First-principles data

Q: What does rev-vdW-DF2 give for TiI4* + H* → TiI3* + HI* at the Al-terminated (110) facet of Al3Ti with 17.1 H per nm² already preadsorbed (slab cell with a surface area of 1.4 nm²) (remark: the surface itself rearranges; the layer rearranges into a higher form than its reference, and a lower one may exist; close to its periodic image, so may depend on the cell's size; the search may have missed a lower arrangement of the layer)?
A: The titanium-iodine distance in the activated complex (bond being broken) is 5.34 angstrom, the d(I–H) at the transition state for the incipient bond is 1.82 angstrom, the ν‡ (magnitude of the imaginary frequency, fixed slab) is 38 cm⁻¹, the transition-state net Bader charge of the adsorbate is -0.96 e and the ZPE correction to the forward barrier is -0.08 eV.